## Ti5Si3 (P63/mcm), Cl trapped at a vacancy of Ti, the lowest of the inequivalent Ti sites, Cl next to 5 Ti
r²SCAN results
remark: not checked against measurements; includes the vacancy's move to another kind of site; a site further from the vacancy may bind it more
binding energy E$_b$ between the vacancy and the Cl interstitial (zero-point vibrations omitted, positive if binding is favourable): 0.03 eV
ZPE-corrected binding energy of interstitial chlorine to the vacancy (positive for attraction): 0.03 eV